{"formula": "wz-GaN with a cation-site Y concentration of 8.33%", "case": "(0001) growth plane, -3% biaxial strain, one quasi-random Ga44Y4N48 simulation cell, free of domain walls", "xc": "DFT (LDA)", "remark": "not checked against measurements", "elastic constant C11 [GPa]": 359, "elastic constant C12 [GPa]": 174, "elastic constant C13 [GPa]": 130, "elastic constant C33 [GPa]": 398, "elastic constant C44 [GPa]": 74}
{"formula": "wz-Al0.83Sc0.17N with a cation-site Ga concentration of 8.33%", "case": "zero external stress, random alloy modelled by one Al36Sc8Ga4N48 SQS, no domain walls", "xc": "DFT (LDA)", "remark": "not checked against measurements", "elastic constant C11 [GPa]": 342, "elastic constant C12 [GPa]": 151, "elastic constant C13 [GPa]": 130, "elastic constant C33 [GPa]": 278, "elastic constant C44 [GPa]": 102}
{"formula": "wz-Al0.75Sc0.25N with a cation-site Lu concentration of 8.33%", "case": "zero external stress, random alloy modelled by one Al32Sc12Lu4N48 SQS, no domain walls", "xc": "DFT-PBEsol", "remark": "not checked against measurements", "elastic constant C11 [GPa]": 286, "elastic constant C12 [GPa]": 146, "elastic constant C13 [GPa]": 129, "elastic constant C33 [GPa]": 199, "elastic constant C44 [GPa]": 94}
{"formula": "ZrO2 (Pca2₁) doped with Ge at 6.25% of the cation sublattice", "case": "(111) layer strained biaxially by +1%, random alloy modelled by a single Zr30Ge2O64 SQS, no domain walls, long axis as 1 and polarization direction as 3, fluorite taken as the nonpolar reference", "xc": "DFT-PBEsol", "remark": "not checked against measurements", "elastic constant C11 [GPa]": 274, "elastic constant C22 [GPa]": 353, "elastic constant C33 [GPa]": 361, "elastic constant C23 [GPa]": 125, "elastic constant C13 [GPa]": 86, "elastic constant C12 [GPa]": 107}
{"formula": "In and La co-doped wurtzite AlN (4.17% and 4.17% of cation sites, respectively)", "case": "zero external stress, random alloy modelled by one Al44In2La2N48 SQS, no domain walls", "xc": "DFT-PBEsol", "remark": "not checked against measurements", "elastic constant C11 [GPa]": 333, "elastic constant C12 [GPa]": 133, "elastic constant C13 [GPa]": 108, "elastic constant C33 [GPa]": 328, "elastic constant C44 [GPa]": 94}
{"formula": "polar orthorhombic (Pca21) ZrO2 with Si on 3.12% of the cation sites", "case": "stress-free, one quasi-random Zr31SiO64 cell, single domain, axis 1 the long one and 3 along the polarization as counted from fluorite", "xc": "DFT-HSE06", "remark": "not checked against measurements", "elastic constant C11 [GPa]": 303, "elastic constant C22 [GPa]": 386, "elastic constant C33 [GPa]": 389, "elastic constant C23 [GPa]": 130, "elastic constant C13 [GPa]": 88, "elastic constant C12 [GPa]": 116}
{"formula": "w-Zn0.67Mg0.33O with 12.5% La and 6.25% compensating vacancies on the cation sublattice", "case": "zero external stress, random alloy modelled by one Zn23Mg16La6O48 SQS, no domain walls", "xc": "DFT-HSE06", "remark": "not checked against measurements", "elastic constant C11 [GPa]": 152, "elastic constant C12 [GPa]": 84, "elastic constant C13 [GPa]": 73, "elastic constant C33 [GPa]": 156, "elastic constant C44 [GPa]": 39}
{"formula": "polar orthorhombic (Pca21) ZrO2 with Ce on 6.25% of the cation sites", "case": "(001) film at +2% biaxial strain, one quasi-random Zr30Ce2O64 cell, single domain, axis 1 the long one and 3 along the polarization as counted from fluorite", "xc": "DFT (LDA)", "remark": "not checked against measurements", "elastic constant C11 [GPa]": 302, "elastic constant C22 [GPa]": 365, "elastic constant C33 [GPa]": 332, "elastic constant C23 [GPa]": 117, "elastic constant C13 [GPa]": 97, "elastic constant C12 [GPa]": 107}
{"formula": "Mg and Ti co-doped wurtzite GaN (8.33% and 8.33% of cation sites, respectively)", "case": "(0001) growth plane, +2% biaxial strain, one quasi-random Ga40Mg4Ti4N48 simulation cell, free of domain walls", "xc": "DFT-PBEsol", "remark": "not checked against measurements", "elastic constant C11 [GPa]": 284, "elastic constant C12 [GPa]": 103, "elastic constant C13 [GPa]": 92, "elastic constant C33 [GPa]": 282, "elastic constant C44 [GPa]": 86}
{"formula": "wurtzite GaN alloyed with Zn at 4.17% of the metal sites and O at 4.17% of the non-metal sites", "case": "zero external stress, random alloy modelled by one Ga46Zn2N46O2 SQS, no domain walls", "xc": "DFT (LDA)", "remark": "not checked against measurements", "elastic constant C11 [GPa]": 356, "elastic constant C12 [GPa]": 137, "elastic constant C13 [GPa]": 101, "elastic constant C33 [GPa]": 398, "elastic constant C44 [GPa]": 93}
{"formula": "Pca2₁ ZrO2 with La on 6.25% and Mo on 3.12% of the cation sites", "case": "stress-free, one Zr29La2MoO64 SQS, monodomain, 1 = long axis, 3 = polarization direction with fluorite as the nonpolar reference", "xc": "DFT (LDA)", "remark": "not checked against measurements", "elastic constant C11 [GPa]": 355, "elastic constant C22 [GPa]": 373, "elastic constant C33 [GPa]": 348, "elastic constant C23 [GPa]": 131, "elastic constant C13 [GPa]": 119, "elastic constant C12 [GPa]": 151}
{"formula": "Zn and Si co-doped wurtzite AlN (8.33% and 8.33% of cation sites, respectively)", "case": "(0001) growth plane, 0% biaxial strain, one quasi-random Al40Zn4Si4N48 simulation cell, free of domain walls", "xc": "r2SCAN+rVV10", "remark": "not checked against measurements", "elastic constant C11 [GPa]": 396, "elastic constant C12 [GPa]": 139, "elastic constant C13 [GPa]": 108, "elastic constant C33 [GPa]": 381, "elastic constant C44 [GPa]": 116}